Simulation summary

C5H10Cl3MoO2 in P-1
functional: r2SCAN+rVV10 shifted to the HSE06 gap
index of refraction at 589 nm along a principal axis tilted 14° from a: 1.75
index of refraction at 589 nm for light polarized 20° from the c-axis: 1.79
index of refraction at 589 nm along a principal axis tilted 34° from b: 1.85

Bi2PdSe4O12 in P2_1/c
functional: r2SCAN shifted to the HSE06 gap
n(589 nm) for E ⊥ bc: 2.01
index of refraction along b at a wavelength of 589 nm: 2.02
RI at 589 nm (along c): 2.10

PdSi64 in R-3m
functional: r2SCAN shifted to the HSE06 gap
no(589 nm): 3.94
RI at 589 nm (along c): 3.86

AuPdNaO4 in Imma
functional: r2SCAN shifted to the HSE06 gap
refractive index na at 589 nm: 2.95
index of refraction along b at a wavelength of 589 nm: 2.78
RI at 589 nm (along c): 2.43

AlGaAg2Te4 in I-4
functional: r2SCAN+rVV10 shifted to the HSE06 gap
no(589 nm): 3.42
RI at 589 nm (along c): 3.39

C4H14Li2O12P4 in C2/c
functional: r2SCAN+rVV10 shifted to the HSE06 gap
index of refraction along b at a wavelength of 589 nm: 1.56
refractive index at 589 nm normal to the ab plane: 1.57
refractive index na at 589 nm: 1.61

Al3CuSe5 in P1
functional: r2SCAN shifted to the HSE06 gap
index of refraction at 589 nm for light polarized 48° from the c-axis: 2.55
index of refraction at 589 nm along a principal axis tilted 16° from a: 2.57
index of refraction at 589 nm for light polarized 52° from the c-axis: 2.59

CaAgTeBr in R-3m
functional: r2SCAN+rVV10 shifted to the HSE06 gap
no(589 nm): 2.55
RI at 589 nm (along c): 2.58

Pb2WO5 in C2/m
functional: r2SCAN shifted to the HSE06 gap
index of refraction at 589 nm along a principal axis tilted 35° from a: 2.10
index of refraction along b at a wavelength of 589 nm: 2.14
index of refraction at 589 nm for light polarized 11° from the c-axis: 2.19

NiGdO2 in C2/m
functional: r2SCAN+U shifted to the HSE06 gap
refractive index at 589 nm for light polarized nearly perpendicular to the ab plane: 2.14
index of refraction at 589 nm along a principal axis tilted 9° from a: 2.31
index of refraction along b at a wavelength of 589 nm: 2.53

AuBiNa2Cl6 in P1
functional: r2SCAN shifted to the HSE06 gap + spin-orbit coupling
index of refraction at 589 nm for light polarized 20° from the c-axis: 1.95
index of refraction at 589 nm along a principal axis tilted 63° from b: 1.99
index of refraction at 589 nm along a principal axis tilted 27° from a: 2.07

AlRbBr4 in Pnma
functional: r2SCAN+rVV10 shifted to the HSE06 gap
refractive index na at 589 nm: 1.74
index of refraction along b at a wavelength of 589 nm: 1.73
RI at 589 nm (along c): 1.73

Ag2GeSiTe4 in Fmm2
functional: r2SCAN+rVV10 shifted to the HSE06 gap
refractive index na at 589 nm: 3.25
index of refraction along b at a wavelength of 589 nm: 2.04
RI at 589 nm (along c): 3.53

PdBrCl3 in P1
functional: r2SCAN+rVV10 shifted to the HSE06 gap
index of refraction at 589 nm for light polarized 44° from the c-axis: 2.74
index of refraction at 589 nm along a principal axis tilted 40° from a: 3.36
index of refraction at 589 nm along a principal axis tilted 41° from b: 4.05

Cs3KTe2O8 in P-3m1
functional: r2SCAN shifted to the HSE06 gap
no(589 nm): 1.68
RI at 589 nm (along c): 1.72

K2MnU3O12 in R-3m
functional: r2SCAN+U shifted to the HSE06 gap
no(589 nm): 2.18
RI at 589 nm (along c): 2.26